| Formula | Space group | Case | Functional | Seebeck coefficient (1e+18 cm⁻³ doping, 600 K) [μV K⁻¹] | Seebeck coefficient (1e+19 cm⁻³ doping, 600 K) [μV K⁻¹] | Seebeck coefficient (1e+20 cm⁻³ doping, 600 K) [μV K⁻¹] | Seebeck coefficient (1e+21 cm⁻³ doping, 600 K) [μV K⁻¹] |
|---|---|---|---|---|---|---|---|
| tetragonal potassium hexafluoroantimonate | No. 132 | conduction electrons | HSE06 with spin–orbit coupling | -563 | -366 | -180 | -49 |